Calculated properties

Crystal; Symmetry; Functional; Remark; Result
SrZrTeO6; P312; r²SCAN; -; "first-order pressure coefficient of the electronic gap 25.7 meV/GPa; calculated derivative of the band gap with respect to ln V -2.13 eV; calculated direct band gap deformation potential ∂E_g,dir/∂ln V -1.42 eV; K 83.0 GPa"
C12H12CdN4O5S; P-1, no. 2; r2SCAN+rVV10; -; "first-order pressure coefficient of the electronic gap -100 meV/GPa; calculated derivative of the band gap with respect to ln V 1.40 eV; calculated direct band gap deformation potential ∂E_g,dir/∂ln V 1.40 eV; K 14.0 GPa"
potassium lead hexanitronickelate(II); Fm-3, no. 202; r2SCAN+U; -; "first-order pressure coefficient of the electronic gap -104 meV/GPa; calculated derivative of the band gap with respect to ln V 3.92 eV; calculated direct band gap deformation potential ∂E_g,dir/∂ln V 3.92 eV; logarithmic derivative of the magnetic moment with respect to volume -0.09; K 37.8 GPa"
Ba2V3HP6O22; P-1, no. 2; r2SCAN+U; -; "first-order pressure coefficient of the electronic gap 10.0 meV/GPa; calculated derivative of the band gap with respect to ln V -0.71 eV; calculated direct band gap deformation potential ∂E_g,dir/∂ln V -0.56 eV; logarithmic derivative of the magnetic moment with respect to volume 0.06; K 71.2 GPa"
Rb2Rh3S4; Fmmm, no. 69; r²SCAN; -; "first-order pressure coefficient of the electronic gap -30.9 meV/GPa; calculated derivative of the band gap with respect to ln V 0.70 eV; calculated direct band gap deformation potential ∂E_g,dir/∂ln V 0.92 eV; logarithmic derivative of the magnetic moment with respect to volume 0.04; K 22.6 GPa"
Ba2LuBiO6; R-3, no. 148; r²SCAN; -; "first-order pressure coefficient of the electronic gap 47.3 meV/GPa; calculated derivative of the band gap with respect to ln V -6.26 eV; K 132 GPa"
ZnTi(SO4)3; R3c, no. 161; r²SCAN; -; "first-order pressure coefficient of the electronic gap 67.1 meV/GPa; calculated derivative of the band gap with respect to ln V -4.05 eV; calculated direct band gap deformation potential ∂E_g,dir/∂ln V -3.98 eV; K 60.4 GPa"
Ca5MgTe6; C2/m; r2SCAN+rVV10; -; "first-order pressure coefficient of the electronic gap -66.5 meV/GPa; calculated derivative of the band gap with respect to ln V 2.86 eV; calculated direct band gap deformation potential ∂E_g,dir/∂ln V 1.41 eV; K 42.9 GPa"
Y2In2SeS3; P3m1; r2SCAN+rVV10; -; "first-order pressure coefficient of the electronic gap -55.8 meV/GPa; calculated derivative of the band gap with respect to ln V 2.54 eV; K 45.5 GPa"
BaZnAlF7; P2_1/c, no. 14; r²SCAN; -; "first-order pressure coefficient of the electronic gap 49.1 meV/GPa; calculated derivative of the band gap with respect to ln V -3.39 eV; calculated direct band gap deformation potential ∂E_g,dir/∂ln V -3.37 eV; K 69.0 GPa"
CsEr2Ag3Te5; Cmcm, no. 63; r2SCAN+rVV10; 4f levels left out; "first-order pressure coefficient of the electronic gap -75.5 meV/GPa; calculated derivative of the band gap with respect to ln V 2.97 eV; calculated direct band gap deformation potential ∂E_g,dir/∂ln V 2.38 eV; K 39.4 GPa"
Ag4SeS; I41md; r2SCAN+rVV10; -; "first-order pressure coefficient of the electronic gap -170 meV/GPa; calculated derivative of the band gap with respect to ln V 4.16 eV; calculated direct band gap deformation potential ∂E_g,dir/∂ln V 4.16 eV; K 24.4 GPa"